SbP3O9 [Cc], electrons | HSE06 with spin–orbit coupling | thermoelectric power at 300 K and a carrier density of 1e+18 cm⁻³ -586 μV K⁻¹ | thermoelectric power at 300 K and a carrier density of 1e+19 cm⁻³ -389 μV K⁻¹ | thermoelectric power at 300 K and a carrier density of 1e+20 cm⁻³ -205 μV K⁻¹ | thermoelectric power at 300 K and a carrier density of 1e+21 cm⁻³ -73 μV K⁻¹
scheelite-type CaZnF4 | r²SCAN | √⟨u²⟩ per Cartesian component for Ca at 0 K 0.048 Å | √⟨u²⟩ per Cartesian component for Zn at 0 K 0.047 Å | √⟨u²⟩ per Cartesian component for F at 0 K 0.067 Å